clean monoclinic ZrO2(-111), ordered monolayer of the carboxylic acid C13H23F3O2 (R-COOH → RCOO* + H*, R = 12,12,12-trifluorododecyl, H* on a surface anion), 2.25 molecules per nm², 1 per cell
functional: rev-vdW-DF2
remark: not checked against measurements
reaction energy per molecule relative to the uncoated surface and gas-phase molecules (negative = favorable): -3.24 eV
reaction energy per unit area relative to the uncoated surface and gas-phase molecules (negative = favorable): -7.3 eV/nm²